Computed values

* NiGaSnSiO$_6$ in R3: r²SCAN+rVV10 (remark: doubtful: it includes the strain energy of another functional's geometry) mixing enthalpy with respect to R3 NiGaSi$_2$O$_6$ and R3 NiGaSn$_2$O$_6$ 37.13 meV atom⁻¹